{"formula": "B4Co4N3Y3", "sg": "I4/mmm, no. 139", "xc": "r2SCAN", "lightness in the CIE L*a*b* color space": 72, "color coordinate a*": 0.00, "b* coordinate in CIELAB colour space": 2, "CIELAB chroma": 2}
{"formula": "ordered ScMg0.5Zn1.5", "sg": "P-3m1, no. 164", "xc": "r2SCAN", "lightness in the CIE L*a*b* color space": 75, "color coordinate a*": -1, "b* coordinate in CIELAB colour space": 1, "CIELAB chroma": 1}
{"formula": "GaNiU", "sg": "P-62m, no. 189", "xc": "r2SCAN", "lightness in the CIE L*a*b* color space": 79, "color coordinate a*": 2, "b* coordinate in CIELAB colour space": 3, "CIELAB chroma": 3}
{"formula": "Ca2Ni3P4", "sg": "P-4m2", "xc": "r2SCAN", "lightness in the CIE L*a*b* color space": 67, "color coordinate a*": -6, "b* coordinate in CIELAB colour space": 0.00, "CIELAB chroma": 6}
{"formula": "Bi4Pd2Pt", "sg": "C2/m, no. 12", "xc": "r2SCAN+rVV10", "lightness in the CIE L*a*b* color space": 86, "color coordinate a*": 0.00, "b* coordinate in CIELAB colour space": 6, "CIELAB chroma": 6}
{"formula": "Al4La3Ni", "sg": "Pmmn, no. 59", "xc": "r2SCAN", "lightness in the CIE L*a*b* color space": 80, "color coordinate a*": -1, "b* coordinate in CIELAB colour space": 3, "CIELAB chroma": 3}
{"formula": "Ru2TaZr", "sg": "Fm-3m, no. 225", "xc": "r2SCAN", "lightness in the CIE L*a*b* color space": 76, "color coordinate a*": -1, "b* coordinate in CIELAB colour space": -2, "CIELAB chroma": 3}
{"formula": "Ta3AlB4", "sg": "Pmmm", "xc": "r2SCAN", "lightness in the CIE L*a*b* color space": 77, "color coordinate a*": 2, "b* coordinate in CIELAB colour space": -2, "CIELAB chroma": 3}
{"formula": "Ni2RhInB", "sg": "P4/mmm", "xc": "r2SCAN", "lightness in the CIE L*a*b* color space": 76, "color coordinate a*": -3, "b* coordinate in CIELAB colour space": 8, "CIELAB chroma": 9}
{"formula": "Al2Ni8Si", "sg": "C2/m, no. 12", "xc": "r2SCAN", "lightness in the CIE L*a*b* color space": 81, "color coordinate a*": 0.00, "b* coordinate in CIELAB colour space": 6, "CIELAB chroma": 6}
{"formula": "AlPt6Rh", "sg": "P4/mmm, no. 123", "xc": "r2SCAN", "lightness in the CIE L*a*b* color space": 86, "color coordinate a*": -1, "b* coordinate in CIELAB colour space": 3, "CIELAB chroma": 3}
{"formula": "AgCo4Ti5", "sg": "P4/mmm, no. 123", "xc": "r2SCAN", "lightness in the CIE L*a*b* color space": 74, "color coordinate a*": 2, "b* coordinate in CIELAB colour space": -5, "CIELAB chroma": 5}
{"formula": "C2InSc4Sn", "sg": "P-6m2, no. 187", "xc": "r2SCAN", "lightness in the CIE L*a*b* color space": 76, "color coordinate a*": -1, "b* coordinate in CIELAB colour space": 12, "CIELAB chroma": 12}
{"formula": "Fe2O9RuSr3", "sg": "P-3m1, no. 164", "xc": "r2SCAN+U", "lightness in the CIE L*a*b* color space": 62, "color coordinate a*": -9, "b* coordinate in CIELAB colour space": 9, "CIELAB chroma": 13}
{"formula": "Ag3In2Zn", "sg": "C2/c, no. 15", "xc": "r2SCAN", "lightness in the CIE L*a*b* color space": 90, "color coordinate a*": 0.00, "b* coordinate in CIELAB colour space": -1, "CIELAB chroma": 1}
{"formula": "Al3Nb3NiSi2", "sg": "P-62m, no. 189", "xc": "r2SCAN", "lightness in the CIE L*a*b* color space": 74, "color coordinate a*": 11, "b* coordinate in CIELAB colour space": -5, "CIELAB chroma": 12}
{"formula": "Ni4PdPt4", "sg": "I4/mmm", "xc": "r2SCAN", "lightness in the CIE L*a*b* color space": 87, "color coordinate a*": -1, "b* coordinate in CIELAB colour space": 5, "CIELAB chroma": 5}
{"formula": "Co2EuP2", "sg": "I4/mmm, no. 139", "xc": "r2SCAN", "lightness in the CIE L*a*b* color space": 75, "color coordinate a*": -4, "b* coordinate in CIELAB colour space": 9, "CIELAB chroma": 10}
{"formula": "ordered ScAs0.75P0.25", "sg": "Cmmm, no. 65", "xc": "r2SCAN", "lightness in the CIE L*a*b* color space": 70, "color coordinate a*": 0.00, "b* coordinate in CIELAB colour space": 2, "CIELAB chroma": 2}
{"formula": "Fe4NbP2", "sg": "P42/mnm, no. 136", "xc": "r2SCAN", "lightness in the CIE L*a*b* color space": 79, "color coordinate a*": -2, "b* coordinate in CIELAB colour space": 2, "CIELAB chroma": 3}
{"formula": "Ni4P4Ti5", "sg": "I4/m, no. 87", "xc": "r2SCAN", "lightness in the CIE L*a*b* color space": 74, "color coordinate a*": 3, "b* coordinate in CIELAB colour space": 0.00, "CIELAB chroma": 3}
{"formula": "In4IrLa2Rh", "sg": "Amm2, no. 38", "xc": "r2SCAN", "lightness in the CIE L*a*b* color space": 76, "color coordinate a*": 0.00, "b* coordinate in CIELAB colour space": 0.00, "CIELAB chroma": 1}
{"formula": "CaGaGePt2", "sg": "P4/nmm, no. 129", "xc": "r2SCAN", "lightness in the CIE L*a*b* color space": 86, "color coordinate a*": -1, "b* coordinate in CIELAB colour space": 12, "CIELAB chroma": 12}
{"formula": "Hf2N3Y", "sg": "Immm, no. 71", "xc": "r2SCAN", "lightness in the CIE L*a*b* color space": 95, "color coordinate a*": -12, "b* coordinate in CIELAB colour space": 38, "CIELAB chroma": 40}